Computed values

r2SCAN meta-GGA gives Zr2VS2Se4 [P3m1] a net magnetization of 0.1 μB per atom.
r2SCAN meta-GGA gives CaAlGa3O7 [P1, #1] (remark: doubtful) a directional harmonic mean hole mass ⟨1/m_h*⟩⁻¹ of 1.819 m0.
HSE12 predicts that Mo2Co3Ni [P-6m2, #187] has an electronic DOS in a window of about ±0.2 eV centered on the Fermi energy of 0.541 states/eV per atom, a spin polarisation in the vicinity of the Fermi level of -32.09 % and a maximum local spin moment of 2.322 Bohr magnetons.
DFT (PBEsol) predicts that Rb4SnPbAs4 [I222] has a bulk modulus of 18 GPa.